Calculated properties

Within binary-encounter-Bethe (BEB) theory on G0W0 levels//ωB97X-D3(BJ), gaseous MoO2Cl2(NHMe2) (name: dichloro(dimethylamine)dioxomolybdenum) (remark: not checked against measurements) is found to have an electron-impact ionization rate coefficient (Maxwellian electrons, kT = 2 eV) of 3.7e-16 m³/s, an electron-impact ionization rate coefficient (Maxwellian electrons, kT = 3 eV) of 3.6e-15 m³/s, an electron-impact ionization rate coefficient (Maxwellian electrons, kT = 5 eV) of 2.6e-14 m³/s and an electron-impact ionization rate coefficient (Maxwellian electrons, kT = 10 eV) of 1.5e-13 m³/s. Within HISS, the complex formed by H in an interstitial position and a F-for-O substitution in alpha-quartz silica (spin-polarized, total moment 1 μB at charge state -1 and 0 μB at charge state -2) (remark: it has rearranged away from the named sites; one charge is never the lowest (negative U); the pair isn't bound at some charges) is found to have a mass-weighted displacement ΔQ between the charge states (-1/-2) of 3.87 amu^½ Å and a largest displacement of an atom between the charge states (-1/-2) of 0.69 Å. Substitutional Au in cubic C (carbon) (Fd-3m, cubic) (spin-polarized, total moment 3 μB at charge state 0 and 2 μB at charge state -1) was studied in HSE, where its transition level above valence band (0/-1) equals 3.45 eV and its transition level below conduction band (0/-1) equals 1.85 eV. Within r²SCAN, a Mn-for-Si substitution in zircon-type ZrSiO4 (remark: this charge state isn't settled) is found to have a Bader charge of the Mn atom (defect charge +3) of 2.09 e. A Zn atom (bonded to 5 O at 2.03 to 2.25 Å) (the lower in coupling of 2 such) in amorphous ternary oxide containing indium and zinc in a mole ratio of 2 to 1 (pristine structure from quench run 5) was studied in LAK on r2SCAN geometries (remark: such values missed their lab check; a learned potential made the glass), where its quadrupole coupling C_Q of ⁶⁷Zn equals 15.2 MHz. Hf0.5Zr0.5O2:(La,V) in the polar Pca2₁ phase, on 9.38% and 9.38% of cation sites respectively (stress-free, one Hf13Zr13La3V3O64 SQS, monodomain, 1 = long axis, 3 = polarization direction with fluorite as the nonpolar reference) was studied in GGA-PBEsol (remark: not checked against measurements; the polar phase is strongly distorted), where its elastic constant C11 equals 188 GPa, its elastic constant C22 equals 295 GPa, its elastic constant C33 equals 308 GPa, its elastic constant C23 equals 113 GPa, its elastic constant C13 equals 61 GPa and its elastic constant C12 equals 76 GPa. Within TASK on r2SCAN geometries, cubic BN (F-43m) with Ge on 3.12% of the N sites (2.7×10²¹ cm⁻³) (periodic array of neutral dopants, at the undoped r2SCAN lattice, site symmetry 3m, no spin-orbit coupling) (remark: not checked against measurements; another form is close in energy, and other methods may prefer it) is found to have a shift on doping of the lowest level into which the valence band edge splits (majority spin) of -0.440 eV, a spectral weight of the lowest level into which the valence band edge splits (majority spin) of 72 %, a shift on doping of the second-lowest level into which the valence band edge splits (majority spin) of 1.790 eV, a spectral weight of the second-lowest level into which the valence band edge splits (majority spin) of 9 %, a shift on doping of the third-lowest level into which the valence band edge splits (majority spin) of 1.877 eV and a spectral weight of the third-lowest level into which the valence band edge splits (majority spin) of 15 %. the product complex of the gas-phase abstraction Ti(CH3)Cl3 + CH3 → Ti(CH3)Cl2 + CH3Cl (doublet) was studied in r2SCAN-D4//ωB97X-D3(BJ) (remark: not checked against measurements), where its enthalpy at 298 K relative to the separated reactants equals 50.7 kJ/mol.